Calculated properties

compound  space group  functional  result
NaMnIn2Cl5 (sodium manganese indium chloride)  Cmc21  r2SCAN+U+rVV10  spacing between the uppermost valence band and the next one of like spin 0.00 eV
MgFeGe4  I4/mcm  DFT-r2SCAN  Fe 3d orbital occupancy per atom 7.1; Fe 3d-band center vs. EF (occupied states) -2.00 eV; Ge 4s orbital occupancy per atom 1.6; Ge 4s-band center vs. EF (occupied states) -8.30 eV; Ge 4p orbital occupancy per atom 2.8; Ge 4p-band center vs. EF (occupied states) -3.84 eV
Pb2SiSe4  P21/c  r2SCAN+rVV10  incompressibility 21 GPa
intermetallic SrIr3Ga4  P4/mmm  DFT-r2SCAN  E_form -0.52 eV/atom
UCl3·6H2O  P2/c  DFT-HSE06  calculated direct gap Eg^dir 2.81 eV
intermetallic BaRhZnGa  R3m  DFT-r2SCAN  product of resistivity and electron mean free path along the least favourable axis 33.3 ×10⁻¹⁶ Ω m²
intermetallic YPd5Ga2  Immm  DFT-r2SCAN  optical absorption per unit volume of a small spherical particle in water between 400 and 700 nm 17 μm²/μm³; optical absorption per unit volume of a small spherical particle in water between 700 and 1350 nm 4.6 μm²/μm³
Fr2Rb3F6  C2/m  DFT-r2SCAN  μ_Fr 0.05 μ_B
intermetallic Ti12NbSn3  Pmmm  DFT-r2SCAN  orbital-resolved DOS at EF for Ti 3d (eV⁻¹ per Ti atom) 1.07; orbital-resolved DOS at EF for Nb 4d (eV⁻¹ per Nb atom) 0.61; orbital-resolved DOS at EF for Sn 5s (eV⁻¹ per Sn atom) 0.015; orbital-resolved DOS at EF for Sn 5p (eV⁻¹ per Sn atom) 0.17
Sn3AsTeS  P21/m  r2SCAN+rVV10  interband ε2 at 3 eV 15; interband ε2 at 5 eV 7.0
SrYAgTe3 (strontium yttrium silver telluride)  P21/m  r2SCAN+rVV10  C46 -0.3 GPa
intermetallic Fe2ZnAl  P4/mmm  DFT-r2SCAN  magnetic moment 0.00 μB/atom
LiAuI3  P-1  r2SCAN+rVV10  average Bader volume per Li atom 4.1 Å^3; average Bader volume per Au atom 26.5 Å^3; average Bader volume per I atom 45.2 Å^3
Nd3AlC (neodymium aluminum carbide)  Pm-3m  DFT-r2SCAN  reflectance at 450 nm 52 %; reflectance at 550 nm 50 %; reflectance at 633 nm 49 %; reflectance at 650 nm 48 %
intermetallic ZrRhPtCu  Pmmm  DFT-r2SCAN  Zr 4d orbital occupancy per atom 3.0; Zr 4d-band center vs. EF (occupied states) -3.97 eV; Rh 4d orbital occupancy per atom 8.4; Rh 4d-band center vs. EF (occupied states) -3.17 eV; Pt 5d orbital occupancy per atom 9.0; Pt 5d-band center vs. EF (occupied states) -4.31 eV
BaCuO2  P63/mmc  r2SCAN+U  maximum sphere-projected spin moment 0.44 μ_B
CuGa6Sb7Te8Cl24  P-1  r2SCAN+rVV10  average QTAIM charge of Cu 0.65 e; average QTAIM charge of Ga 1.64 e; average QTAIM charge of Sb 0.79 e; average QTAIM charge of Te -0.20 e; average QTAIM charge of Cl -0.60 e
intermetallic Ca4PtSn3  Pmm2  DFT-r2SCAN  average Bader volume per Ca atom 15.9 Å^3; average Bader volume per Pt atom 40.4 Å^3; average Bader volume per Sn atom 42.3 Å^3
KLuBeSe3 (potassium lutetium beryllium selenide)  Cmcm  r2SCAN+rVV10  effective electron mass in the a direction 0.26 m0; b-axis electron effective mass 0.93 m0; electron m* (∥ c) 1.0 m0
TiTaO4  P21/c  r2SCAN+U  band gap pressure coefficient -21.6 meV/GPa; calculated change in band gap per unit volumetric strain 4.88 eV; calculated logarithmic volume derivative of the minimum direct bandgap 3.97 eV; logarithmic derivative of the magnetic moment with respect to volume 0.33; bulk modulus 226 GPa
intermetallic YCo2Al10  Cmcm  DFT-r2SCAN  bare conduction-electron plasma energy Ep 2.71 eV; lowest principal unscreened plasma frequency 2.36 eV; lowest plasmon energy 16.61 eV; plasmonic figure of merit −ε′/ε″ at 633 nm 0.01; solar energy absorption of an opaque layer 38 %; fraction of daylight transmitted by a 10-nm-thick film 14 %
intermetallic La2MgNi16  R3m  DFT-r2SCAN  volume 13.0 Å3/atom
intermetallic Rh2Ir2Cu  P-3m1  DFT-r2SCAN  rigidity modulus 129 GPa; tensile modulus 335 GPa; Poisson ratio 0.30; theoretical density 15.9 g/cm³; bulk modulus 280 GPa; A^U 0.41
LiCdInF6 (lithium cadmium indium fluoride)  P42nm  DFT-HSE06  calculated direct gap Eg^dir 6.42 eV; calculated band gap including spin-orbit coupling 6.09 eV